Simulation summary

Formula	Symmetry	Case	Theory	Remark	Result
HfZrO4	Pc	Ta on Hf's site next to a vacancy of O, an ordered alloy, in its lowest form at each charge	DFT-HSE06	the supercell may bias an open shell's anisotropy; not checked against measurements	Fermi level above E_V at which the stable charge state changes between +1 and 0, for a hydrostatic volume change of -1.5% 4.568 eV; Fermi level above E_V at which the stable charge state changes between +1 and 0, for a hydrostatic volume change of +1.5% 4.515 eV; Fermi level above E_V at which the stable charge state changes between +1 and 0, with -2% biaxial strain in the (001) plane 4.551 eV; Fermi level above E_V at which the stable charge state changes between +1 and 0, with +2% biaxial strain in the (001) plane 4.538 eV; ε(+1/0) − E_VBM under [100] uniaxial stress at -1% strain 4.512 eV; ε(+1/0) − E_VBM under [100] uniaxial stress at +1% strain 4.563 eV
m-ZrO2	-	oxygen monovacancy complexed with zirconium-site scandium (V_O–Sc_Zr), most stable configuration of each charge state	DFT-HSE06	the supercell may bias an open shell's anisotropy; its two charges lie on unlike sites or axes; not checked against measurements	Fermi level above E_V at which the stable charge state changes between 0 and -1, for a hydrostatic volume change of -1.5% 4.516 eV; Fermi level above E_V at which the stable charge state changes between 0 and -1, for a hydrostatic volume change of +1.5% 4.485 eV; Fermi level above E_V at which the stable charge state changes between 0 and -1, with -2% biaxial strain in the (001) plane 4.655 eV; Fermi level above E_V at which the stable charge state changes between 0 and -1, with +2% biaxial strain in the (001) plane 4.385 eV; ε(0/-1) − E_VBM under [100] uniaxial stress at -1% strain 4.537 eV; ε(0/-1) − E_VBM under [100] uniaxial stress at +1% strain 4.463 eV
diamond cubic Si	-	sulfur–vacancy pair (V_Si–S_Si), most stable configuration of each charge state	DFT-HSE06	the spin is unsure	Fermi level above E_V at which the stable charge state changes between 0 and -1, for a hydrostatic volume change of -1.5% 1.098 eV; Fermi level above E_V at which the stable charge state changes between 0 and -1, for a hydrostatic volume change of +1.5% 1.024 eV; defect level E(0/-1) − E_v in the most stable orientation, uniaxially stressed along [110] to +1% strain 1.038 eV
monoclinic HfO2	P21/c	hafnium-site yttrium complexed with hafnium-site niobium (Y_Hf–Nb_Hf), most stable configuration of each charge state	DFT-HSE06	the supercell may bias an open shell's anisotropy; not checked against measurements	Fermi level above E_V at which the stable charge state changes between +1 and 0, for a hydrostatic volume change of -1.5% 0.301 eV; Fermi level above E_V at which the stable charge state changes between +1 and 0, for a hydrostatic volume change of +1.5% 0.309 eV; Fermi level above E_V at which the stable charge state changes between +1 and 0, with -2% biaxial strain in the (001) plane 0.319 eV; Fermi level above E_V at which the stable charge state changes between +1 and 0, with +2% biaxial strain in the (001) plane 0.330 eV; ε(+1/0) − E_VBM under [100] uniaxial stress at -1% strain 0.306 eV; ε(+1/0) − E_VBM under [100] uniaxial stress at +1% strain 0.290 eV
diamond-cubic Ge	-	substitutional iridium impurity (Ir_Ge), most stable configuration of each charge state	DFT-HSE06	-	Fermi level above E_V at which the stable charge state changes between +1 and 0, for a hydrostatic volume change of -1.5% 0.353 eV; Fermi level above E_V at which the stable charge state changes between +1 and 0, for a hydrostatic volume change of +1.5% 0.354 eV; ε(+1/0) − E_VBM at -2% (001) biaxial strain, lowest-energy orientation 0.140 eV; ε(+1/0) − E_VBM at +2% (001) biaxial strain, lowest-energy orientation 0.117 eV; defect level E(+1/0) − E_v in the most stable orientation, uniaxially stressed along [110] to -1% strain 0.262 eV; defect level E(+1/0) − E_v in the most stable orientation, uniaxially stressed along [110] to +1% strain 0.256 eV
4H-SiC	P63mc	Nb on Si's site, in its lowest form at each charge	DFT-HSE06	not checked against measurements	Fermi level above E_V at which the stable charge state changes between +1 and 0, for a hydrostatic volume change of -1.5% 2.118 eV; Fermi level above E_V at which the stable charge state changes between +1 and 0, for a hydrostatic volume change of +1.5% 2.055 eV; Fermi level above E_V at which the stable charge state changes between +1 and 0, with -2% biaxial strain in the (001) plane 2.119 eV; Fermi level above E_V at which the stable charge state changes between +1 and 0, with +2% biaxial strain in the (001) plane 1.896 eV; defect level E(+1/0) − E_v in the most stable orientation, uniaxially stressed along [100] to -1% strain 2.017 eV; defect level E(+1/0) − E_v in the most stable orientation, uniaxially stressed along [100] to +1% strain 2.012 eV
corundum (Al2O3)	-	aluminum-site lanthanum (La_Al), most stable configuration of each charge state	DFT-HSE06	the supercell may bias an open shell's anisotropy; not checked against measurements	Fermi level above E_V at which the stable charge state changes between +2 and +1, for a hydrostatic volume change of -1.5% 0.326 eV; Fermi level above E_V at which the stable charge state changes between +2 and +1, for a hydrostatic volume change of +1.5% 0.399 eV; Fermi level above E_V at which the stable charge state changes between +2 and +1, with -2% biaxial strain in the (001) plane 0.350 eV; Fermi level above E_V at which the stable charge state changes between +2 and +1, with +2% biaxial strain in the (001) plane 0.203 eV; defect level E(+2/+1) − E_v in the most stable orientation, uniaxially stressed along [100] to -1% strain 0.368 eV; defect level E(+2/+1) − E_v in the most stable orientation, uniaxially stressed along [100] to +1% strain 0.320 eV
wurtzite GaN	P63mc	Cd on Ga's site next to Cd on Ga's site, in its lowest form at each charge	DFT-HSE06	the spin is unsure; not checked against measurements	Fermi level above E_V at which the stable charge state changes between +1 and 0, for a hydrostatic volume change of -1.5% 0.088 eV; Fermi level above E_V at which the stable charge state changes between +1 and 0, for a hydrostatic volume change of +1.5% 0.109 eV; Fermi level above E_V at which the stable charge state changes between +1 and 0, with -2% biaxial strain in the (001) plane 0.067 eV; Fermi level above E_V at which the stable charge state changes between +1 and 0, with +2% biaxial strain in the (001) plane 0.038 eV; defect level E(+1/0) − E_v in the most stable orientation, uniaxially stressed along [100] to -1% strain 0.083 eV; defect level E(+1/0) − E_v in the most stable orientation, uniaxially stressed along [100] to +1% strain 0.095 eV
zinc-blende InP	F-43m	W on In's site, in its lowest form at each charge	DFT-HSE06	a doubtful electronic state	Fermi level above E_V at which the stable charge state changes between +1 and 0, for a hydrostatic volume change of -1.5% 1.171 eV; Fermi level above E_V at which the stable charge state changes between +1 and 0, for a hydrostatic volume change of +1.5% 1.204 eV; Fermi level above E_V at which the stable charge state changes between +1 and 0, with -2% biaxial strain in the (001) plane 1.078 eV; Fermi level above E_V at which the stable charge state changes between +1 and 0, with +2% biaxial strain in the (001) plane 1.070 eV; ε(+1/0) − E_VBM under [110] uniaxial stress at -1% strain 1.128 eV; ε(+1/0) − E_VBM under [110] uniaxial stress at +1% strain 1.165 eV